alpha-quartz SiO2 (space group No. 154), fluorine–hydrogen complex (F(O)–H(i)), charge +1, spin 1/2, about C1 symmetry, nucleus: O with 2 Si at 1.57 to 1.62 Å, 2.25 Å from the atom with the most spin; HSE06 hybrid DFT (remark: this charge is never the stable one); ¹⁷O Fermi contact term: -46.4 MHz; anisotropic ¹⁷O hyperfine coupling constant b (A∥ = a + 2b): -9.75 MHz; ¹⁷O nuclear quadrupole coupling e²Qq/h: -5.84 MHz; EFG asymmetry (Vxx − Vyy)/Vzz: 0.15; atomic spin population (Voronoi partitioning): 0.053 electrons; integrated s spin density inside the atomic PAW sphere: 0.006 electrons